Calculated properties

When Nb2CoSi2 (space group C2/m) is calculated with r2SCAN meta-GGA, the maximum ρλ over the transport axes is 48.4 ×10⁻¹⁶ Ω m².
We ran r2SCAN+rVV10 on HgPS₄Tl (space group P2₁/m) and found that its occupation n_3p per S atom is 4.6 and its centre of gravity of the occupied S 3p states with respect to the top of the valence band is -2.40 eV.
We ran r2SCAN meta-GGA on calcium nickel arsenide (CaNiAs₂) (space group P4/nmm) and found that its ħω_p (intraband, unscreened) is 5.08 eV, its lowest principal unscreened plasma frequency is 1.59 eV, its energy of the lowest plasmon mode is 16.01 eV, its negative of the ratio of the real to the imaginary part of the permittivity at 633 nm is 1.0, its absorptance averaged over the solar spectrum in the opaque limit is 36 % and its visible transmittance T_vis at a film thickness of 10 nm is 49 %.
When ScNb(PO4)2(SO4) (space group Cc) is calculated with r2SCAN shifted to the HSE06 gap, the refractive index in the long-wavelength limit is 1.73, the optical dielectric constant is 2.98, the real refractive index (589 nm) is 1.76, the Δn(λ → ∞) is 0.026, the optical birefringence at 589 nm is 0.032 and the Abbe number (νd) is 25.
We ran r2SCAN+rVV10 on rubidium nickel sulfide (Rb₂NiS₂) (space group Immm) and found that its mean atomic volume is 24.3 Å^3/atom.
When V14MoAl (space group P4/mmm) is calculated with r2SCAN meta-GGA, the maximum ρλ over the transport axes is 6.85 ×10⁻¹⁶ Ω m².
When thallium samarium terbium sulfide (Tl₃Sm₂TbS₆) (space group C2/m) is calculated with r2SCAN+rVV10, the ΔEf is -1.72 eV per atom.
When cesium potassium plutonium iodide (CsK₂PuI₆) (space group R3) is calculated with r2SCAN+rVV10, the μ_0M_s is 0.12 T.
When yttrium platinum aluminum silicide (YPt₂AlSi) (space group P4/nmm) is calculated with r2SCAN meta-GGA, the closest Pt–Si contact distance is 2.34 angstrom, the closest Pt–Al contact distance is 2.53 angstrom and the closest Y–Pt contact distance is 3.15 angstrom.
We ran r2SCAN meta-GGA on ordered Hf₀.₅Ti₀.₅Zn (space group P4/mmm) and found that its reflectance (λ = 450 nm) is 49 %, its reflectance (λ = 550 nm) is 49 %, its reflectance (λ = 633 nm) is 53 % and its reflectance (λ = 650 nm) is 53 %.
We ran r2SCAN meta-GGA on magnesium rhodium zinc boride (Mg₂Rh₄Zn₂B) (space group I4/mmm) and found that its plasma frequency is 4.29 eV, its r.m.s. Fermi speed is 5.89 ×10⁵ m/s, its bulk resistivity × electron mean free path is 16.5 ×10⁻¹⁶ Ω m², its smallest principal plasma frequency is 4.24 eV, its highest plasma frequency ωp in any direction is 4.41 eV and its ρ × λ (best axis) is 14.9 ×10⁻¹⁶ Ω m².
When AsKO₆Ru (space group P312) is calculated with r2SCAN meta-GGA, the occupation n_4p per As atom is 1.1, the centre of gravity of the occupied As 4p states with respect to the top of the valence band is -6.10 eV, the occupation n_2p per O atom is 4.8 and the centre of gravity of the occupied O 2p states with respect to the top of the valence band is -3.57 eV.
We ran r2SCAN + SOC on barium strontium tungsten nitride (BaSr₂WN₄) (space group Pbca) and found that its energy separation of the spin-split valence bands is 0.00 meV, its valence-band spin-splitting coefficient α is 0.00 eV Å, its spin splitting of the conduction band is 0.00 meV and its linear spin-splitting coefficient of the conduction band is 0.00 eV Å.
When the Mg-Ir-Zn compound Mg₈Ir₂Zn (space group C2/m) is calculated with r2SCAN meta-GGA, the density of states at the Fermi energy is 0.25 per eV per atom.
We ran r2SCAN meta-GGA on the Sr-Au-Sn compound SrAu₆Sn₂ (space group P4/mmm) and found that its bulk modulus K is 85 GPa.
When the Ca-La-Pd compound CaLaPd₁₀ (space group Pmmm) is calculated with r2SCAN meta-GGA, the bulk modulus K is 134 GPa.